CaNi2Al9 [I4_1/amd, #141]; DFT (r2SCAN); real part ε_1 of the complex permittivity for 633 nm light: -12; imaginary part of the dielectric function at 633 nm: 28
Sr3In2Ge4 [C2/m]; DFT (r2SCAN); real part ε_1 of the complex permittivity for 633 nm light: 14; imaginary part of the dielectric function at 633 nm: 20
ZnIn5 [P-6m2]; DFT (r2SCAN); real part ε_1 of the complex permittivity for 633 nm light: -45; imaginary part of the dielectric function at 633 nm: 12
Y3Cu4Si2 [C2/m]; DFT (r2SCAN); real part ε_1 of the complex permittivity for 633 nm light: -7.9; imaginary part of the dielectric function at 633 nm: 12
YbZnIn [P6_3/mmc, #194]; DFT (r2SCAN); real part ε_1 of the complex permittivity for 633 nm light: -6.4; imaginary part of the dielectric function at 633 nm: 15
Zr5ZnSb2 [I4/mcm]; DFT (r2SCAN); real part ε_1 of the complex permittivity for 633 nm light: -3.3; imaginary part of the dielectric function at 633 nm: 14
Sc2IrPt [P4/mmm, #123]; DFT (r2SCAN); real part ε_1 of the complex permittivity for 633 nm light: -7.1; imaginary part of the dielectric function at 633 nm: 9.7
AgCuF4 [I4/mcm, #140]; r2SCAN+U; real part ε_1 of the complex permittivity for 633 nm light: 1.8; imaginary part of the dielectric function at 633 nm: 0.32
1T-CoSe2; r2SCAN+rVV10; real part ε_1 of the complex permittivity for 633 nm light: 0.88; imaginary part of the dielectric function at 633 nm: 17
Sc2MgRh3 [P-3m1, #164]; DFT (r2SCAN); real part ε_1 of the complex permittivity for 633 nm light: -5.9; imaginary part of the dielectric function at 633 nm: 13
GeTaSe4 [C2/m, #12]; r2SCAN+rVV10; real part ε_1 of the complex permittivity for 633 nm light: 4.1; imaginary part of the dielectric function at 633 nm: 8.8
PtTe5 [C2/m, #12]; r2SCAN+rVV10; real part ε_1 of the complex permittivity for 633 nm light: -21; imaginary part of the dielectric function at 633 nm: 17